Calculations on thermal ALD of rhodium on (111)-oriented rhodium by consecutive exposures to Rh(C2H4)2(acetylacetonate), NH3 and H2 (doses: 10 Pa for 2 s then 100 Pa for 10 s then 100 Pa for 10 s, with 5 s purges, acac: acetylacetonate) with a mean-field microkinetic model on optB88-vdW//rev-vdW-DF2 (worse than guessing on published processes) (remark: this model missed its lab check; the model has no sink for the precursor's carbon, so any that stays limits growth; no growth of Rh, with solid C favoured; that may be false, as this functional puts deposition too far uphill; not yet steady) yield a net areal density of Rh atoms added per cycle at 100 °C of 0.085 atoms/nm². With a mean-field microkinetic model on optB88-vdW//rev-vdW-DF2 (worse than guessing on published processes), we obtain for thermal ALD of RhSi on silicon-terminated RhSi(011) (MnP structure type, b < a < c) with dicarbonyl(cyclopentadienyl)rhodium(I) as the precursor followed by SiH2Cl2 as the co-reactant (doses: 10 Pa for 2 s then 100 Pa for 10 s, with 5 s purges) (remark: this model missed its lab check; the model has no sink for the precursor's carbon, so any that stays limits growth; some by-products' volatility is assumed; self-limited growth, off the film's composition, with solid C favoured) a net areal density of Rh atoms added per cycle at 300 °C of 1.6 atoms/nm² and a net areal density of Si atoms added per cycle at 300 °C of 0.95 atoms/nm².